DFT results

| formula | space group | case | theory | remark | mean electron mass [m_e] |
|---|---|---|---|---|---|
| Sn2Se3 | Pnma | - | LDA | doubtful: the gap is so narrow that the bands may be inverted | 0.65 |
| CsMgTlTe2 | C2/m | - | EV93 | - | 0.67 |
| ordered Mg0.5Hg0.5S | Cm | - | r²SCAN | - | 0.20 |
| Y2MnAsO8 | I-4m2 | - | GGA-PBEsol | doubtful | 1.99 |
| AsSeCl | P3m1 | - | rVV10 | - | 0.30 |
| Cs3Au2I | C2/c | - | GGA-PBEsol | - | 0.85 |
| N2S3Cl2 | P21 | nanosheet, layer count 2 | HSE03 | - | 0.95 |
| CdBeZnHgTe4 | I-4 | - | HSE06 | - | 0.11 |